First-principles data

DFT (r2SCAN) predicts that Sr₄PdO₆ (No. 167) has a density of 5.65 g/cm³, an energy above competing phases of -28 meV/atom and a cohesive energy of 5.02 eV/atom.
DFT (r2SCAN) predicts that Ti2AlSi3 (Amm2) has a density of 3.94 g/cm³, an energy above competing phases of 7 meV/atom, a cohesive energy of 5.05 eV/atom and a states at Fermi level of 0.33 per eV per atom.